When a surface Ni atom (bonded to 4 Si, and to 2 C of the adsorbate; 0.1 Å above the adsorbate-free surface's top heavy atom) beside intact adsorbed RuCp2 on bare NiSi(010), in the setting Pnma, whose b is the shortest axis (coverage 0.89 per nm²) is calculated with RPBE ΔSCF on r2SCAN+rVV10 geometries (remark: its lab check passed, but had no case like this; the thin slab distorts; the surface is metastable, as it has a lower form; partly dissociated, with a bond stretched by over 18%), the Ni 2p3/2 BE shift from the substrate signal is -0.72 eV. When a surface Ni atom (bonded to 9 Ni, and to N of the adsorbate; 0.1 Å above the adsorbate-free surface's top heavy atom; one of 4 alike) beside the adsorbed product of the step N2H4 → NH2* + NH2* (N2H4 dissociates at its N-N bond) on clean (111) surface of nickel (coverage 1.20 per nm²) is calculated with RPBE ΔSCF on r2SCAN+rVV10 geometries (remark: the product may have lower forms; about the mean of a spin-split line), the Ni 2p3/2 BE shift from the substrate signal is 0.10 eV.